First-principles data

DFT (PBEsol) gives Co4Lu3YC4 (#121) a ΔH_mix relative to YCoC (P42/mmc) and LuCoC (P42/mmc) of 1.100 meV/atom, an isotropic Poisson ratio (VRH) of 0.309, a speed of sound (longitudinal, polycrystalline) of 5.286 km/s, a transverse elastic wave velocity in the polycrystal of 2.778 km/s and a θ_D from the mean sound velocity of 384.4 K.
hybrid DFT (HSE06) gives Co2LuYC2 (#69) (remark: doubtful) a ΔH_mix relative to YCoC (P42/mmc) and LuCoC (P42/mmc) of 2.618 meV/atom.